Calculated properties

monoclinic Al3As7Ga4 (space group Cm, monoclinic), ordered Cm structure with 43% unlike-atom pairs | GFN1-xTB (tight binding) | energy relative to the Cm order with 48% unlike pairs: 1.887 meV/atom